DFT results

Formula	System	Theory	Remark	Molecular adsorption energy (negative if bound) [eV]
amorphous SiO2 surface with an OH density of 4.1 nm⁻²	tris(tert-butoxy)(hydroxy)silane adsorbed, 1.45 nm² periodic slab model	r2SCAN+rVV10	not checked against measurements; one patch of a glass that a learned potential made; the slab has a lower form	-1.54